K2Pb2S3 (space group R32); HSE06; theoretical minimum direct band gap: 2.41 eV
AcBi2NiReO9 (space group P21); r2SCAN+U; E_form: -1.93 eV/atom
CsVF4 (space group Pmmn, No. 59); r2SCAN+U; E_form: -3.22 eV/atom
LuBeC (space group P42/mmc); r²SCAN; atomic volume: 13.3 Å3/atom
LuCoSn (space group Pnma); PBEsol+DMFT at 600 K with a fixed double counting; magnetic-ion character at the poorer band edge in DMFT, set to 0 if gapless or if a wide band determines the gap: 0.0 %
MnRuO3 (space group R-3, No. 148), double counting: following, kelvin: 600; PBEsol+DMFT at 600 K; magnetic-ion contribution to the states at the poorer edge of that gap: 73 %
CsMnFeTe3 (space group C222_1, No. 20); HSE06; theoretical VBM–CBM gap: 0.97 eV
Pt5Cu4Sb (space group P-1); r²SCAN; density: 15.43 g/cm³; formation energy ΔE_cp relative to the most competing phases: 85 meV atom⁻¹; E_coh: 4.79 eV/atom; Fermi-level density of states: 0.54 per eV per atom
KNa2AuO2 (space group Pnnm, No. 58); r²SCAN; high-frequency dielectric constant ε_∞ (r2SCAN): 3.38
Cs3Cu3Sb2 (space group R-3m); HSE06 with spin-orbit coupling; HSE06 band gap including spin-orbit coupling: 1.92 eV; HSE06 spin-splitting energy ΔE at the VBM: 0.000 meV; Rashba spin-orbit coupling parameter at the top of the valence band in HSE06: 0.00 eV Å; spin splitting at the bottom of the conduction band with the HSE06 hybrid functional: 0.000 meV; CBM Rashba splitting coefficient calculated with HSE06: 0.00 eV Å; valence-band-edge valley splitting calculated with HSE06: 0.000 meV
BiCrSiO5 (space group C2/c); PBEsol; density: 6.60 g/cm³
sodium orthostannate (space group I-4, No. 82); r2SCAN+rVV10; density: 2.71 g/cm³; formation energy ΔE_cp relative to the most competing phases: 169 meV atom⁻¹; E_coh: 3.77 eV/atom
Mn6Co2N (space group I4/mmm); r²SCAN; largest site-resolved magnetic moment: 3.11 μB; magnetisation μ_0M: 1.10 T; magnitude of the spin polarisation P at the Fermi energy: 17 %
TlSrI3 (space group Pnma), gap: HSE06; the Bethe-Salpeter equation (on r2SCAN's bands, from HSE06's gap); first bright exciton energy (based on the HSE06 gap): 3.79 eV
MnNiCuSb (space group F-43m); r²SCAN; E_form: -0.04 eV/atom
Cs3CoFeO5 (space group Pm), transition: Curie; r2SCAN+U fit to orders, Monte Carlo; Curie temperature T_C by total-energy mapping: 480 K